How well do first-principles methods describe Fe2P-type Pt2Ge?

Lattice constant a: calculated: revTPSS 6.756 Å; rev-vdW-DF2 6.802 Å; PBE+D3 6.763 Å; r²SCAN+rVV10 6.704 Å; r2SCAN 6.721 Å; LDA 6.712 Å; HSEsol 6.643 Å; PBE 6.82 Å; PBE0 6.695 Å; RPBE 6.849 Å; AM05 6.744 Å; PBEsol 6.769 Å; revPBE 6.84 Å; HSE06 6.581 Å | expt.: 6.67 Å (C22); 6.683 Å (Fe2P type); 6.68 Å (Fe2P type)
Lattice constant c: calculated: SCAN 3.519 Å; r²SCAN+rVV10 3.535 Å; PBE 3.544 Å; PBE0 3.546 Å; LDA 3.442 Å; HSE06+D3 3.478 Å; MS2 3.462 Å; optB88-vdW 3.545 Å; HSE06 3.549 Å; r²SCAN+D4 3.543 Å; revPBE+D3 3.433 Å; PBEsol 3.44 Å; r2SCAN 3.561 Å; B3LYP 3.644 Å | expt.: 3.52 Å (C22); 3.527 Å (Fe2P type); 3.55 Å (C22 type)